DFT results

When MgHfIrZn intermetallic [F-43m] is calculated with PBEsol, the ρ(300 K) is 29 μΩ-cm. We ran HSE06 on Sr2Zn [I4/mcm] (remark: doubtful: it includes the strain energy of another functional's geometry) and found that its formation enthalpy is -0.1 eV/atom.